## SrPtSb (P-6m2)
HSE06 results
calculated bandgap: 0.00 eV

## NbV2Rh3 (P4/mmm)
MACE-MPA-0 (machine-learned potential) results
volume per atom: 14.5 Å³ per atom